Simulation summary

According to r2SCAN, Ca2CoO5Sc (Ima2, No. 46) has a largest spin moment on one atom of 2.890 μB.
At the PET-OMat-S (machine-learned potential) level, a 2D sheet of S2W (remark: without LO-TO splitting) shows a highest zone-center phonon frequency of 426 cm-1.
At the PBE level, Ge4Ni3Y2 (Cmce, No. 64) shows a formation energy of -0.63 eV/atom.
At the BLYP level, Ga3N7Sc3Y (R3m, No. 160) (remark: doubtful: it includes the strain energy of another functional's geometry) shows a formation energy of -1.12 eV/atom.